Simulation summary

SnGe2C3 (No. 44), (0 1 0) face, 10.0 Å film, hydrogen-capped by DFT-PBE -> ionization energy 4.29 eV
α-Si3N4 (No. 159), neutral Si vacancy defect (site 2 of 2), 28-atom cell by PBEsol+D3(BJ) -> total spin moment per cell 4 μ_B, maximum local spin moment 0.322 μ_B
YZrPt2 (No. 38), (0 1 0) face, 3.5 Å film by PW91 -> electron work function 2.22 eV
Ge2STe (Cm) by HSE03 -> computed maximum bandgap in the neighbourhood of the Fermi energy 0.644 eV, computed E_gap (HOMO-LUMO) 0.644 eV
A-type Lu2O3 (No. 164), Sc substitutional on Lu, under -1.5% of biaxial strain in the (0001) plane, 1 in 12 by DFT-PBEsol -> a-axis lattice constant 3.510 Å, length of lattice vector c 5.795 Å, average bond length at the dopant site (7 nearest neighbors) 2.277 Å, volumetric strain based on volume per atom -0.324 %
WMoTe4 (No. 11) by r2SCAN+D3(BJ) -> mean interatomic distance between molybdenum and its 8 nearest neighbouring atoms 2.784 Å
GaAlAs2 (No. 156), (11-20) face, 4.0 Å film by MACE-MPA-0+D3(BJ) (machine-learned potential) -> surface formation energy 0.79 J/m^2
MoSeTe (No. 164), 2D sheet, 2 layers by PBE+SOC -> EA 4.36 eV
LaYAl2O6 (No. 123) by MACE-MPA-0+D3(BJ) (machine-learned potential) -> volume 10.5 Å^3/atom
tetragonal Zn2TiO4, Bi substitutional on Ti, 1 in 4 by DFT (LDA) (remark: doubtful: it includes the strain energy of another functional's geometry) -> ΔE_sub 8.15 eV
GeSiO4 (No. 65) by LAK -> computed E_g^dir 3.794 eV
SnTi2O6 (No. 5) by DFT-PBE -> formation enthalpy -2.43 eV atom⁻¹